Calculated properties

1. low-density amorphous structure of InGaZnO₄ at 4.75 grams per cubic centimetre, O atom (bonded to 3 In; 3.19 Å from the defect) at an O vacancy holding one H (charge +1; as H on metal; the missing O was bonded to 2 In and 1 Ga; nearest metals Ga at 1.8 Å, In at 2.3 Å, In at 2.7 Å, Zn at 3.2 Å and In at 3.5 Å): HSE06 on r²SCAN geometries (remark: such values missed their lab check; a learned potential made the glass) quadrupole coupling C_Q of ¹⁷O 4.58 MHz